Simulation summary

Sr2CaBN3 [P4/mmm], electrons by r²SCAN + spin-orbit coupling -> thermoelectric power (TEP) at 600 K with doping of 1e+18 per cubic centimetre -453 uV/K, thermoelectric power (TEP) at 600 K with doping of 1e+19 per cubic centimetre -259 uV/K, thermoelectric power (TEP) at 600 K with doping of 1e+20 per cubic centimetre -100 uV/K
hexagonal WO3 [P6/mmm] by HSE06 + spin-orbit coupling -> intrinsic thermopower at 900 K -714 uV/K
Al2SbTe4 [P4/nnc], T = 300 K by r²SCAN+rVV10 -> a-axis lattice thermal conductivity of a single 100 nm grain 0.87 W/m-K, single-grain lattice thermal conductivity κ_l (b axis, 100 nm grain) 0.87 W/m-K, intragrain lattice thermal conductivity along c for a grain size of 100 nm 1.5 W/m-K
Rh2LaP2 [P4/nmm] by r²SCAN -> phonon energy ħω below which 50% of the resistivity ρ(77 K) arises 15 meV